Ti2MnPtSb2 in R3m by DFT-r2SCAN => average QTAIM atomic volume of Ti 11.8 Å³, average QTAIM atomic volume of Mn 15.3 Å³, average QTAIM atomic volume of Pt 24.8 Å³, average QTAIM atomic volume of Sb 25.8 Å³
Y2I2Cl in C2/m by r2SCAN+rVV10 => CB effective mass mn* within the layers 1.3 m_e, density of states effective mass for electrons 3.9 m_e, effective density of states at the conduction band edge at 300 K 1.9e+20 per cm³, gap to the next-higher conduction band 0.00 eV, hole effective mass 11 m_e, in-plane mh* 12 m_e
EuAgSb in P63/mmc by r2SCAN+rVV10 => total magnetic moment per atom 2.33 Bohr magnetons per atom
NaNbOCl4 in C2 by r2SCAN+rVV10 => NN Nb–O separation 1.77 Å, NN Nb–Cl separation 2.38 Å, NN Na–Cl separation 2.92 Å